First-principles data

SnGe5Te6 [Cm, #8], In_Ge (site 4 of 5), 1 in 15 | AM05 (remark: doubtful: it includes the strain energy of another functional's geometry) | ΔE_sub -0.1 eV
GaAl2P3 [P31m, #157], Ge_Ga, 1 in 6 | optB88-vdW (remark: doubtful: it includes the strain energy of another functional's geometry) | ΔE_sub 1.6 eV